r²SCAN+rVV10//rev-vdW-DF2 run on reaction Ru(CH2CHCH2)2(cod)(g) + 9 H2(g) → Ru(s) + 4 C2H4(g) + 6 CH4(g), cod: 1,5-cyclooctadiene (remark: this method missed its lab check, putting depositions too far uphill) finished: ΔE_rxn (electronic) = -5.77 eV, reaction Gibbs energy at 200 °C with all gaseous species at partial pressures of 1 bar = -6.16 eV, reaction Gibbs energy at 300 °C with all gaseous species at partial pressures of 1 bar = -6.45 eV, reaction Gibbs energy at 400 °C with all gaseous species at partial pressures of 1 bar = -6.71 eV
optB88-vdW//rev-vdW-DF2 run on reaction of Mo(PF3)6 gas with 9 CH3OH gas to form solid molybdenum, 9 CO(g), 6 PH3(g) and 18 HF(g) (remark: this method missed its lab check, putting depositions too far uphill) finished: ΔE_rxn (electronic) = 25.73 eV, reaction Gibbs energy at 200 °C with all gaseous species at partial pressures of 1 bar = 6.74 eV, reaction Gibbs energy at 300 °C with all gaseous species at partial pressures of 1 bar = 3.38 eV, reaction Gibbs energy at 400 °C with all gaseous species at partial pressures of 1 bar = 0.02 eV
r²SCAN+rVV10//rev-vdW-DF2 run on reaction Ir(acac)(CO)2(g) + 3 O3(g) → Ir(s) + 7 CO(g) + 7/2 H2(g) + 3 O2(g), acac: acetylacetonate (remark: this method missed its lab check, putting depositions too far uphill) finished: ΔE_rxn (electronic) = -2.38 eV, reaction Gibbs energy at 200 °C with all gaseous species at partial pressures of 1 bar = -9.96 eV, reaction Gibbs energy at 300 °C with all gaseous species at partial pressures of 1 bar = -11.31 eV, reaction Gibbs energy at 400 °C with all gaseous species at partial pressures of 1 bar = -12.67 eV
optB88-vdW//rev-vdW-DF2 run on reaction Rh(C2H4)2Cp(g) + 10 O2(g) → Rh(s) + 9 CO2(g) + 9/2 H2(g) + 2 H2O(g) (remark: this method missed its lab check, putting depositions too far uphill) finished: ΔE_rxn (electronic) = -41.21 eV, reaction Gibbs energy at 200 °C with all gaseous species at partial pressures of 1 bar = -44.01 eV, reaction Gibbs energy at 300 °C with all gaseous species at partial pressures of 1 bar = -44.49 eV, reaction Gibbs energy at 400 °C with all gaseous species at partial pressures of 1 bar = -44.99 eV